Task: estimate the binary-encounter-Bethe (BEB) theory on G0W0 levels//ωB97X-D3(BJ) result for gaseous GeF4(NMe3) (name: tetrafluoro(trimethylamine)germanium) (remark: this method missed its lab check).
Answer: maximum total ionisation cross section by electron impact 17.5 Å²